Simulation summary

When SiH3 adsorbed on Si-terminated tetragonal WSi2(112) (1.24 nm² cell) is calculated with optB88-vdW//rev-vdW-DF2 (remark: not checked against measurements; at best metastable in rev-vdW-DF2), the ΔEf per adsorbate at 0.8 nm^-2 vs. SiH4(g) and H2(g), mean is -0.84 eV.
We ran rev-vdW-DF2 on r2SCAN+rVV10 geometries on one N2 molecule in amorphous Ta2O5 (remark: not checked against measurements; a learned potential made the glass; in some cells a lower path may be missing, or what the saddle joins is unconfirmed, or the top is approximate, as no saddle converged) and found that its median permeation activation energy EP (5 cells, maximum along the most favorable pathway through the glass, measured from the free gas) is 2.75 eV and its median percolation barrier for diffusion through 5 glass cells, each measured from its deepest site is 2.51 eV.
When the reaction O-H* + SiMe3(NMe2) → O-SiMe3* + HNMe2 (first ligand exchange) on Si(111), with one OH on each top Si atom (1.15 nm² cell) is calculated with r2SCAN+rVV10, the length of the newly formed Si-O bond in the product is 1.65 Å.
When oxygen interstitial (O_i) in amorphous InGaZnO4 (mean over sites, Fermi level at the conduction band minimum, against ½O2) is calculated with HISS (remark: a learned potential made the glass; not checked against measurements, and a related check on crystals missed), the E^f (q = 0) is 0.88 eV and the E^f (q = -2) is -1.96 eV.